Computed values

1. In4As3N (Pm-3m, no. 221): rev-vdW-DF2 mean atomic volume 21 Å^3/atom
2. TaNbAsP (Pmm2, no. 25), -2% biaxial strain in the (001) plane: SCAN calculated band gap Eg 0.0 eV
3. BaRa3F8 (Pm-3m): HSE06+BSE refractive index at λ = 589 nm from the Bethe–Salpeter equation 1.605
4. Ru2RhAl3 (P4/mmm, no. 123): MS-PBEl enthalpy of formation -0.9 eV/atom
5. PbSn3Se3S (Amm2): DFT-r2SCAN enthalpy of formation -0.5 eV/atom
6. Mn3Fe5 (R32, no. 155): r2SCAN+rVV10 calculated band gap Eg 0.0 eV
7. Rb2Mg2PSb (P4mm): TPSS (remark: doubtful) harmonic average of the effective mass of holes over crystal directions 0.568 m₀
8. HfTaW4C4 (P2/m, no. 10): DFT-HSE06 density of states within about 0.4 eV of the Fermi energy 0.337 states/eV per atom, highest zone-center phonon frequency of the computed cell 711.6 cm^-1
9. D022 tantalum trialuminide: PBEsol+SOC density of states within about 0.4 eV of the Fermi energy 0.190 states/eV per atom
10. NiAu3In2 (P-3m1, no. 164): DFT-PBEsol mean atomic volume 17 Å^3/atom
11. TaRh (P4/nmm, no. 129): HSE12s mean atomic volume 16 Å^3/atom
12. ZrTiIr6 (P4/mmm, no. 123): r2SCAN+SOC density of states within about 0.2 eV of the Fermi energy 0.672 states/eV per atom
13. LiInSSe (I2_12_12_1, no. 24), -1.5% uniaxial strain along [100]: PET-MAD-S 1.6 (machine-learned potential) mean atomic volume 24 Å^3/atom
14. B2NP (I-42d), at 6 GPa: GFN1-xTB (tight binding) mean atomic volume 8 Å^3/atom
15. eta-Ti3N2 (R-3m): MACE-MPA-0 (machine-learned potential) bulk modulus B 200 GPa
16. MoAl (P63/mmc), on the lattice of TaAl: DFT-PBEsol density of states within about 0.2 eV of the Fermi energy 0.744 states/eV per atom, Fermi-surface average of vF 5.190 10⁵ m/s